Q: What does PET-MAD-S 1.6 (machine-learned potential) give for Zr3Ti3GeSi2 in P-62m?
A: The c44 is 84.17 GPa, the ν_VRH is 0.257, the longitudinal sound velocity vl (polycrystalline) is 6.046 km s⁻¹, the shear sound speed (polycrystalline) is 3.459 km s⁻¹ and the elastic Debye temperature θD is 436.9 K.